DFT results

- 4H-SiC (P6_3mc, hexagonal), Se on the C site (Se_C), polytype 4H, site C_h, charge state 0: PBEsol (partly with r2SCAN force constants) + T-matrix (remark: not checked against measurements; from a small supercell, whose images affect the defect strongly) phonon frequency at the scattering resonance 4.6 THz